- tetragonal Lu2 Mn1 Se4 in #141: GGA-PBEsol largest on-site spin moment 4.253 Bohr magnetons
- orthorhombic Ga2 Ge1 Na2 S6 in #43, neutral native Na interstitial, 44-site supercell, all Δμ = 0 relative to the elemental phases: HSE formation enthalpy 0.09 eV